formula  symmetry  functional  theoretical band gap [eV]
Ni₃Te₅  P6₃/mmc  r2SCAN+rVV10  0.0